First-principles data

We ran r2SCAN on a (0 1 0)-oriented Pt3Ir2P10 surface (P21/c) and found that its specific surface energy is 1.7 J/m^2.
When a (1 1 2)-oriented Ni4ZrScB4C2 surface (P4mm) (nonmagnetic calculation) is calculated with r2SCAN, the specific surface energy is 1.8 J/m^2.
We ran r2SCAN on a (1 0 1)-oriented Tl2Sb2O9P2 surface (P21212) and found that its specific surface energy is 0.2 J/m^2.
We ran r2SCAN on a (0001)-oriented W2Si3O12 surface (P321) (remark: may be polar) and found that its specific surface energy is 2.1 J/m^2.